We ran B3LYP on K23In(CN2)12 in Cm and found that its cell volume per atom is 19 Å³/atom. We ran r2SCAN+rVV10 on Sb4TeSe5 in Pmn21 and found that its calculated energy band gap is 0.8 eV. We ran DFT-r2SCAN on Ru4Ta3O14 in P4_2/mnm and found that its cell volume per atom is 11 Å³/atom. When BaLuHO2 in P3221 is calculated with an estimate of Ce³⁺'s light (r2SCAN+U ΔSCF and a learned potential's force constants), the estimated Stokes shift for trivalent cerium is 0.65 eV and the predicted full width at half maximum of each of the two Ce³⁺ emission sub-bands at 300 K is 363 meV. When Ti4Si3As5 in P-42m is calculated with DFT-r2SCAN, the formation energy per atom is -0.7 eV/atom. When CePd4Al8 in I4/mmm (face: (0 0 1)) is calculated with r2SCAN, with faces that a learned potential relaxed and DFT didn't, the 5 nm particle formation energy from slabs optimized with a machine learning potential rather than DFT is -0.520 eV/atom. We ran a fit to the RPA's screening (on r2SCAN's bands) on TiSn4Ge3O12 in I-42d and found that its screening wavenumber is 1.26 Å⁻¹. We ran the study of a defect in HSE06 (with r2SCAN's lattice and size correction) on F replacing O (F_{O}) in scheelite-type strontium molybdate(VI) and found that its F donor level below the conduction band minimum (HSE06) is 1.73 eV and its deepest defect energy level above the VBM or below the CBM, whichever is closer (DFT-HSE06) is 1.73 eV. We ran DFT-PBEsol on Li4CaW3O12 in P2/c and found that its cell volume per atom is 11 Å³/atom. We ran DFT-r2SCAN on the (110) facet of magnesium gallium oxide (MgGa2O4) in P4_122 and found that its ionization potential (IP) is 6.6 eV. We ran r2SCAN+rVV10 on Ba2MgSe3 in Pnma and found that its modulus of rigidity (G) is 24 GPa and its elastic modulus (E) is 60 GPa. We ran DFT-r2SCAN on LaInS3 in Pnma and found that its cell volume per atom is 24 Å³/atom.